First-principles data

HSE06@PBE predicts that Ga$_2$InAlP$_4$ (space group P3m1, trigonal) (P3m1-type order, 20% pairs of dissimilar atoms) has a calculated energy gap of 1.86 eV.
GW (G0W0 from PBE) gives ordered Ga$_{0.75}$Al$_{0.25}$N (space group P$\bar{4}$3m, cubic) a calculated energy gap of 3.66 eV. Measurements on Ga0.75Al0.25N (alloy, amorphous) find an optical gap of 4.1 eV (film, from transmission cutoff near 300 nm, UV-visible transmission).
GW (G0W0 from PBE) gives Ga2AlSbAs2 (space group Cm) (+2% biaxial strain in the (001) plane) a calculated energy gap of 1.09 eV.
HSE06@PBE predicts that CdZnSeTe (space group P3m1, trigonal) (lattice fixed to that of MgZnSeTe) has a calculated energy gap of 1.68 eV.
optB88-vdW predicts that PbZrS$_3$ (space group R3m, rhombohedral) has a calculated energy gap of 0.00 eV.
PBEsol gives Cu$_2$AuIn (space group F$\bar{4}$3m, cubic) (under an applied pressure of 4 GPa) a calculated energy gap of 0.00 eV.
HSE06@PBE gives KLiBi2O6 (space group R3) a calculated energy gap of 0.93 eV.
PBE0 gives CdI2-type hafnium diselenide a calculated energy gap of 1.64 eV. As measured, it has a band gap of 1.13 eV (n-type).
PBEsol predicts that ScBa$_2$NbO$_6$ (space group Amm2, orthorhombic) (lattice fixed to that of ScPb$_2$NbO$_6$) has a calculated energy gap of 1.78 eV.
r2SCAN predicts that a sheet of Hf$_3$S$_2$Se$_2$Te$_2$ (biaxially strained in plane by +0.5%) has a calculated energy gap of 0.00 eV.
revPBE predicts that HfSiC$_2$ (space group R3m, rhombohedral) has a calculated energy gap of 1.29 eV.
r2SCAN gives ZrTiN$_2$O (space group Cc, monoclinic) a calculated energy gap of 1.97 eV.
PBE0 predicts that Sc$_5$InN$_6$ (space group P4/mmm, tetragonal) has a calculated energy gap of 1.79 eV.
PBEsol predicts that InCuNiSn (space group F$\bar{4}$3m, cubic) (lattice fixed to that of AuCuNiSn) has a calculated energy gap of 0.00 eV.
PBEsol+D3(BJ) predicts that Zn$_2$C (space group Pnnm, orthorhombic) has a calculated energy gap of 0.00 eV.
HSE06@PBE predicts that Ca2Ge (space group Pnma) (-1.5% biaxial strain in the (001) plane, other dimensions held) has a calculated energy gap of 0.78 eV.